First-principles data

Task: estimate the HSE12s result for SnCa2O4(1 0 0) surface (space group Pbam, No. 55) (11.5 Å film).
Answer: electron affinity (EA) 3.55 eV

Q: What does HSE06+D3(BJ) give for an ultrathin sheet of Ti2ZrHfSe8 (space group C2/m, No. 12) (1 layer) (remark: doubtful: this k-mesh is coarse for a metal)?
A: The electron affinity (EA) is 5.17 eV.

Task: estimate the HSE06 result for the (001) surface of Al2MoO6 (space group P42/mnm) (4.3 Å film).
Answer: electron affinity (EA) 3.68 eV

Q: What does HSE06 give for the (11-20) surface of Ba2Zn2O2SeTe (space group P3m1) (6.3 Å film)?
A: The electron affinity (EA) is 1.85 eV.

Task: estimate the PBEsol result for LiNbO3-type ULiO3(11-20) surface (10.8 Å film).
Answer: electron affinity (EA) 3.40 eV

Q: What does HSE06 give for NbYN2O(0 1 0) surface (space group Pmc2_1, No. 26) (18.5 Å film)?
A: The electron affinity (EA) is 2.68 eV.

Q: What does PBEsol give for the (100) surface of Cd2STe (space group Pmn21) (10.9 Å film)?
A: The electron affinity (EA) is 4.14 eV.

Q: What does PBEsol+SOC give for the (001) surface of CsGaBr4 (space group Pnma) (10.0 Å film)?
A: The electron affinity (EA) is 3.60 eV.

Task: estimate the r²SCAN result for CoAuS2(11-20) surface (space group P6_3/mmc, No. 194) (6.6 Å film).
Answer: electron affinity (EA) 5.27 eV

Task: estimate the TASK result for an ultrathin sheet of ZrS2I2 (space group C2/m, No. 12) (2 layers).
Answer: electron affinity (EA) 4.26 eV

Task: estimate the PBEsol result for Sc4C2SbTe(11-20) surface (space group P-6m2, No. 187) (6.9 Å film).
Answer: electron affinity (EA) 3.43 eV

Q: What does PBEsol give for SnMg2SiAs4(1 0 0) surface (space group I-4, No. 82) (6.0 Å film)?
A: The electron affinity (EA) is 4.07 eV.

Q: What does HLE16 give for HfCu2Se3(1 1 0) surface (space group C2/m, No. 12) (7.5 Å film)?
A: The electron affinity (EA) is 5.24 eV.

Q: What does LDA give for AlIn5As6(10-10) surface (space group P31m, No. 157) (12.7 Å film)?
A: The electron affinity (EA) is 4.44 eV.

Q: What does HSEsol give for a neutral Zr vacancy in a sheet of ZrF4 (40-atom cell)?
A: The electron affinity (EA) is 9.88 eV.

Q: What does HSE06 give for Zn2MgTe3(1 0 0) surface (space group I-4m2, No. 119) (8.7 Å film)?
A: The electron affinity (EA) is 3.14 eV.

Q: What does MS1 give for Ag2CaSrAs2(11-20) surface (space group P-3m1, No. 164) (11.1 Å film)?
A: The electron affinity (EA) is 3.58 eV.

Task: estimate the HSE06 result for the (110) surface of Ba2CdAsBi (space group Cmc21) (18.3 Å film).
Answer: electron affinity (EA) 2.03 eV

Q: What does HSE06 give for a film, in (11-20) orientation, of Gd2O3 (about 7 Å thick)?
A: The electron affinity (EA) is 1.34 eV.

Task: estimate the PBEsol result for a film, in (10-10) orientation, of AgLaCs2I6 (about 7 Å thick).
Answer: electron affinity (EA) 2.44 eV

Q: What does LDA give for VMnRbCl6(11-20) surface (space group P312, No. 149) (6.3 Å film)?
A: The electron affinity (EA) is 5.19 eV.

Task: estimate the HSE06 result for AlBiTe3(0 1 0) surface (space group P2_1/m, No. 11) (12.4 Å film).
Answer: electron affinity (EA) 3.98 eV

Q: What does PBEsol give for Al5P4As(0 1 0) surface (space group Cm, No. 8) (5.8 Å film)?
A: The electron affinity (EA) is 5.24 eV.

Task: estimate the PBEsol result for NbRhO4(0 0 1) surface (space group P2/c, No. 13) (10.2 Å film).
Answer: electron affinity (EA) 5.66 eV